First-principles data

a cubic NaBr(100)/tetragonal ThOTe(001) junction was studied in r²SCAN+rVV10, where its work of separation equals 0.325 J/m², its shortest distance across equals 3.16 Å and its interface dipole equals -0.304 eV.

Fm-3m TaN(100) on P42/nmc ZrO2(001) was studied in r²SCAN+rVV10 (remark: this method failed a lab check: work of separation), where its work of separation equals 2.38 J/m².

Within r²SCAN+rVV10, R-3c Al2O3(11-23) on Immm RbO(013), fit 3 is found to have a work of separation of 1.32 J/m², a shortest distance across of 1.75 Å and an interface dipole of 2.54 eV.

Within r²SCAN+rVV10, a tetragonal Zr3GeO8(001)/orthorhombic Sr2Ge(100) junction is found to have a work of separation of 1.90 J/m², a shortest distance across of 2.27 Å and an interface dipole of 2.97 eV.

Within r²SCAN+rVV10, a hexagonal NiSb(10-11)/hexagonal LaSeF(10-10) junction (remark: this method failed a lab check: work of separation) is found to have a work of separation of 0.526 J/m².

Within r²SCAN+rVV10, a cubic BaSnO3(100)/P-AuBr(001) junction is found to have a work of separation of 0.376 J/m², a shortest distance across of 2.80 Å and an interface dipole of -1.14 eV.

Within r²SCAN+rVV10, a fcc Au(111)/orthorhombic GeF2(101) junction (remark: this method failed a lab check: work of separation) is found to have a work of separation of 0.527 J/m².

a tetragonal MgH2(110)/orthorhombic Si2N2O(110) junction was studied in r²SCAN+rVV10, where its work of separation equals 1.71 J/m², its shortest distance across equals 1.48 Å and its interface dipole equals 0.287 eV.